DFT results

orthorhombic ordered ZnS$_{0.625}$Se$_{0.375}$ in #25, neutral Se-site vacancy ($\mathrm{V_{Se}}$) (site 2 of 2), 32-atom cell, from the pure elements by GGA-PBEsol → defect formation energy 3.3 eV
cubic W$_4$AlSe$_8$ in #216, (001) surface, 5.1 Å film by HSE03 → density of states within about 0.2 eV of the Fermi level 0.380 states/eV per atom
D023 MgAg$_3$ in #139, (100) surface, 8.1 Å film by HSE → density of states within about 0.2 eV of the Fermi level 0.233 states/eV per atom
hexagonal SiO$_2$ in #182, Ir substituting for Si ($\mathrm{Ir_{Si}}$), 1 in 12 by LAK → net spin moment of the cell 1 μB, largest spin moment on one atom 0.635 μB
Si8Ge3Sn5 in P1, neutral Ge vacancy (next to 1 Si and 3 Sn), 32-atom cell, from the pure elements by LDA (remark: doubtful: it includes the strain energy of another functional's geometry) → defect formation energy 2.0 eV
tetragonal Ta$_3$W$_2$ in #139, neutral interstitial H atom ($\mathrm{H_{i}}$), 25-atom cell by r²SCAN → density of states within about 0.4 eV of the Fermi level 0.803 states/eV per atom
InSe2, neutral In vacancy in a sheet, 24-atom cell, In-rich by SevenNet-l3i5 (machine-learned potential) → defect formation energy 2.5 eV
Rb2LiAlH6 in Fm-3m, (110) surface, 5.6 Å film by TM → ionization energy 4.2 eV
Zn2HfO4 in Pbam, (010) surface, 14.4 Å film by r2SCAN+rVV10 (remark: doubtful: it includes the strain energy of another functional's geometry) → surface energy 0.7 J/m2
hexagonal Y$_3$AgAl$_3$Ge$_2$ in #189 by BLYP (remark: doubtful: it includes the strain energy of another functional's geometry) → energy of formation -0.6 eV/atom
Ir3CuZn4 in I4/mmm, (100) surface, 10.5 Å film by r²SCAN → work function 5.0 eV
Tl4SiS4 in Cc, Hg substituting for Tl (site 1 of 4), 1 in 16 by r2SCAN+rVV10 (remark: doubtful: it includes the strain energy of another functional's geometry) → substitution energy 1.4 eV
orthorhombic SrSnO$_3$ in #74, Mo substituting for Sn ($\mathrm{Mo_{Sn}}$), 1 in 8 by PBEsol+U (remark: doubtful: differences from other cells or methods may come from unequal k-meshes, smearings or other settings) → largest spin moment on one atom 1.751 μB
MoCr, slab cut parallel to the (010) plane, about 11 Å thick ({110} on the underlying cubic axes), with Ta for the outermost Cr by SOGGA → work function 5.0 eV
tetragonal MnPdNiAu in #119, Pt substituting for Ni ($\mathrm{Pt_{Ni}}$), 1 in 8 by r²SCAN (remark: doubtful) → density of states within about 0.4 eV of the Fermi level 0.647 states/eV per atom, spin polarisation near the Fermi level -8.26 %, net spin moment of the cell 0.870 μB, largest spin moment on one atom 4.193 μB
tetragonal Nb$_6$WPd in #139, Zr substituting for Nb ($\mathrm{Zr_{Nb}}$) (next to 12 Nb, 1 Pd and 1 W), 1 in 24 by r²SCAN → lattice constant a 4.612 Å, lattice constant c 13.14 Å, mean distance from the doped site to its 14 nearest neighbours 3.053 Å, change in volume per atom 0.686 %
In2Ga3P5 in C2 by r2SCANh → computed widest gap near the Fermi level 2.218 eV, computed gap between filled and empty levels 2.218 eV; vs experiment: Ga0.6In0.4P (alloy, F-43m): band gap = 1.85 eV (approximate, 30-35 nm film made by In ion implantation into GaP(111) and annealing)
tetragonal ordered Ge$_{0.6}$Si$_{0.4}$ in #119, neutral interstitial Si ($\mathrm{Si_{i}}$), 30-atom cell, Si-rich by HSE (remark: doubtful: it includes the strain energy of another functional's geometry) → defect formation energy 4.5 eV
rhombohedral KVS$_2$O$_8$ in #148, neutral interstitial vanadium, 36-atom cell by r²SCAN → largest shift of a host atom 0.582 Å
hexagonal MgPtSn in #189, (10$\bar{1}$0) surface, 10.7 Å film by r2SCAN+D3(BJ) → surface energy 1.5 J/m2
Ti5MoMn6 in Immm by PBEsol+DMFT → largest lasting moment of a d shell in the paramagnet 0.320 μB, largest instantaneous moment of a d shell 1.925 μB, mass enhancement of the quasiparticles 1.354
rhombohedral MnNiF$_6$ in #148, neutral Mn-on-Ni antisite ($\mathrm{Mn_{Ni}}$), 32-atom cell by r²SCAN → net spin moment of the cell 23 μB, largest spin moment on one atom 3.932 μB
MoPt4 in I4/m, (100) surface, 12.4 Å film by r2SCAN+SOC → computed band gap 0.0 eV
trigonal ordered Zr$_{0.75}$Ti$_{0.25}$Sb$_{0.5}$As$_{0.5}$ in #156, neutral Ti-on-As antisite ($\mathrm{Ti_{As}}$) (next to 3 Ti and 3 Zr), 32-atom cell by GGA-PBEsol → density of states within about 0.4 eV of the Fermi level 0.547 states/eV per atom
cubic Sr$_2$CoNbO$_6$ in #225, neutral Sr-site vacancy ($\mathrm{V_{Sr}}$), 40-atom cell, from the pure elements by GGA-PBEsol (remark: doubtful) → defect formation energy 7.0 eV
monoclinic ordered In$_{0.5}$Ga$_{0.5}$S in #11, (010) surface, 11.0 Å film by r2SCAN+rVV10 → electron affinity 3.7 eV
monoclinic Na$_2$CdGe$_2$S$_6$ in #9, Mg substituting for Cd ($\mathrm{Mg_{Cd}}$), 1 in 4 by PBEsol0 → computed widest gap near the Fermi level 4.102 eV, computed gap between filled and empty levels 4.102 eV
orthorhombic ordered Hg$_{0.875}$Zn$_{0.125}$Te in #38, neutral Te-site vacancy ($\mathrm{V_{Te}}$) (site 4 of 5), 32-atom cell by HSE → computed widest gap near the Fermi level 0.813 eV, computed gap between filled and empty levels 0.813 eV
Na in Im-3m, (111) surface, 9.6 Å film by r²SCAN → mean distance to the nearest neighbour 3.506 Å, distance between the film's outermost nuclei 8.216 Å, shortest distance between two atoms 3.458 Å
monoclinic Cs$_2$PbSn$_2$Te$_4$ in #12 by SevenNet-l3i5 (machine-learned potential) → energy of formation -0.6 eV/atom
tetragonal RuPtNiAl$_3$ in #99, neutral Pt-site vacancy ($\mathrm{V_{Pt}}$), 24-atom cell, from the pure elements by GGA-PBEsol → defect formation energy 2.1 eV
monoclinic Sr$_6$Se$_2$Te$_3$S in #8 by PET-OMAD-S (machine-learned potential) → transverse speed of sound in a polycrystal 2.293 km/s, elastic Debye temperature 237.9 K